{"compound": "Ba2CuO2I", "space_group": "#59", "method": "DFT (r2SCAN)", "ε_inf": 3.69}
{"compound": "BaLa2ZnO5", "space_group": "#140", "method": "DFT (r2SCAN)", "ε_inf": 4.46, "frequency of the lowest-lying optic mode at the zone centre [1/cm]": 66, "highest zone-centre vibrational frequency including the LO shift [1/cm]": 626}
{"compound": "Sr2ScSbO6", "space_group": "#12", "method": "DFT-PBEsol", "ε_inf": 4.28, "frequency of the lowest-lying optic mode at the zone centre [1/cm]": 64, "highest zone-centre vibrational frequency including the LO shift [1/cm]": 760}
{"compound": "GaO(OH)", "space_group": "#160", "method": "DFT (r2SCAN)", "ε_inf": 3.28, "frequency of the lowest-lying optic mode at the zone centre [1/cm]": 295, "highest zone-centre vibrational frequency including the LO shift [1/cm]": 3015}
{"compound": "Ba3Y2O5Se", "space_group": "P4/mmm", "method": "DFT (r2SCAN)", "ε_inf": 4.36, "frequency of the lowest-lying optic mode at the zone centre [1/cm]": -40, "highest zone-centre vibrational frequency including the LO shift [1/cm]": 712}
{"compound": "Rb3WO4F", "space_group": "I4/mcm", "method": "DFT (r2SCAN)", "ε_inf": 2.49, "frequency of the lowest-lying optic mode at the zone centre [1/cm]": 24, "highest zone-centre vibrational frequency including the LO shift [1/cm]": 945}
{"compound": "ordered Na0.5Li0.5ScO2", "space_group": "#166", "method": "DFT (r2SCAN)", "ε_inf": 3.69, "frequency of the lowest-lying optic mode at the zone centre [1/cm]": 85, "highest zone-centre vibrational frequency including the LO shift [1/cm]": 682}
{"compound": "CdInIO6", "space_group": "#150", "method": "HSE06+D3", "ε_inf": 3.62, "frequency of the lowest-lying optic mode at the zone centre [1/cm]": 87, "highest zone-centre vibrational frequency including the LO shift [1/cm]": 800}
{"compound": "Bi2Hg5Si4F36", "space_group": "P-3", "method": "DFT (r2SCAN)", "ε_inf": 2.48, "frequency of the lowest-lying optic mode at the zone centre [1/cm]": 17, "highest zone-centre vibrational frequency including the LO shift [1/cm]": 825}